{"formula": "ordered Hg0.4Zn0.6Se0.2Te0.8", "sg": "No. 160", "xc": "HISS", "electron effective mass [electron masses]": 0.08}
{"formula": "Sc4Te5Se", "sg": "C2", "xc": "PBEsol", "remark": "doubtful: the gap is so narrow that the bands may be inverted", "electron effective mass [electron masses]": 0.63}
{"formula": "ordered Zn0.25Cd0.75SiAs2", "sg": "No. 5", "xc": "MS1", "electron effective mass [electron masses]": 0.10}
{"formula": "Mg2SeIBr", "sg": "No. 12", "xc": "rVV10", "remark": "doubtful", "electron effective mass [electron masses]": 0.40}
{"formula": "CsK2Br3", "sg": "No. 71", "xc": "TASK", "electron effective mass [electron masses]": 0.45}
{"formula": "BSe", "sg": "P-3m1", "xc": "HSE06+D3", "electron effective mass [electron masses]": 0.35}
{"formula": "ordered Ta0.5Nb1.5S5", "sg": "No. 1", "xc": "PBEsol", "remark": "doubtful: the gap is so narrow that the bands may be inverted", "electron effective mass [electron masses]": 0.66}
{"formula": "TiPtO4", "sg": "No. 109", "xc": "r2SCAN+D3(BJ)", "electron effective mass [electron masses]": 0.96}
{"formula": "Cs2KRbTeSe5", "sg": "Cm", "xc": "r²SCAN", "electron effective mass [electron masses]": 0.55}
{"formula": "ordered In0.8Al0.2N", "sg": "No. 8", "xc": "r²SCAN", "electron effective mass [electron masses]": 0.07}
{"formula": "CsNaHgTe2", "sg": "No. 119", "xc": "PBEsol", "electron effective mass [electron masses]": 0.08}
{"formula": "SrI2", "sg": "R-3m", "xc": "rVV10", "electron effective mass [electron masses]": 0.60}
{"formula": "Li2TeI6", "sg": "No. 148", "case": "freestanding sheet, 1 layer", "xc": "PBEsol+D3(BJ)", "remark": "doubtful", "electron effective mass [electron masses]": 0.56}
{"formula": "ordered Rb0.75K0.25InSbH", "sg": "No. 160", "xc": "PBEsol", "electron effective mass [electron masses]": 0.07}
{"formula": "ScSe2", "sg": "No. 2", "xc": "HSE06+D3", "electron effective mass [electron masses]": 0.48}
{"formula": "ordered Sn0.2Ge0.8Te", "sg": "No. 8", "xc": "rev-vdW-DF2", "remark": "doubtful", "electron effective mass [electron masses]": 0.08}
{"formula": "Cd2ZnSeTe2", "sg": "I-4m2", "xc": "optB88-vdW", "electron effective mass [electron masses]": 0.05}
{"formula": "CsBrF2", "sg": "No. 194", "xc": "r²SCAN", "electron effective mass [electron masses]": 1.27}
{"formula": "LaYO2Te", "sg": "No. 107", "xc": "r²SCAN", "electron effective mass [electron masses]": 4.31}
{"formula": "Rb3Tl3Cl2Br4", "sg": "No. 8", "xc": "r²SCAN", "electron effective mass [electron masses]": 0.81}
{"formula": "MgCdSe2", "sg": "P-4m2", "xc": "HSE06", "electron effective mass [electron masses]": 0.17}
{"formula": "Al2In2AsSb3", "sg": "C2", "xc": "PBEsol", "electron effective mass [electron masses]": 0.04}
{"formula": "ordered KScTe0.5Se0.5S", "sg": "No. 8", "xc": "TASK", "remark": "doubtful", "electron effective mass [electron masses]": 0.89}
{"formula": "Au2N4TeSe", "sg": "P1", "xc": "HSE06+D3(BJ)", "electron effective mass [electron masses]": 0.74}
{"formula": "KSnFI2", "sg": "P21/m", "case": "sheet, 1 layer", "xc": "HISS", "electron effective mass [electron masses]": 0.36}
{"formula": "BPSe4", "sg": "No. 82", "xc": "optB86b-vdW", "electron effective mass [electron masses]": 1.08}
{"formula": "BaAg2SiSe2Te2", "sg": "No. 42", "xc": "PBEsol+SOC", "remark": "doubtful: the gap is so narrow that the bands may be inverted", "electron effective mass [electron masses]": 0.14}
{"formula": "K2RbTlCd2Si2S8", "sg": "No. 16", "xc": "MGGAC", "remark": "doubtful", "electron effective mass [electron masses]": 0.54}
{"formula": "BeHg3S4", "sg": "No. 215", "xc": "r²SCAN", "electron effective mass [electron masses]": 0.11}
{"formula": "Hf3SnS8", "sg": "No. 10", "case": "freestanding sheet, 2 layers", "xc": "HLE16", "electron effective mass [electron masses]": 0.42}
{"formula": "ordered K0.5Li0.5CuCl2", "sg": "No. 23", "xc": "LDA", "electron effective mass [electron masses]": 0.59}
{"formula": "ScTlGeBr6", "sg": "No. 149", "xc": "r²SCAN", "remark": "doubtful", "electron effective mass [electron masses]": 3.06}